First-principles data

[r²SCAN] BaCuV2O7 (Pnma, No. 62): 44 component of the elastic stiffness tensor in Voigt notation = 55.6 GPa, 55 component of the elastic stiffness tensor in Voigt notation = 19.4 GPa, 66 component of the elastic stiffness tensor in Voigt notation = 16.4 GPa
[r²SCAN] TiV6Mo3 (P2_1/m, No. 11): average QTAIM charge of Ti = 0.88 e, average QTAIM charge of V = 0.28 e, average QTAIM charge of Mo = -0.86 e
[r²SCAN] Sc5Pt2 (Ibam, No. 72): ε2^inter(3 eV) = 9.9, ε2^inter(5 eV) = 11
[r²SCAN+rVV10] KPH2Cl8 (P-1, No. 2): conduction-band effective mass at 20° from [10−1] = 2.0 m_0, conduction-band effective mass at 23° from [1−10] = 2.6 m_0, conduction-band effective mass at 17° from [110] = 12 m_0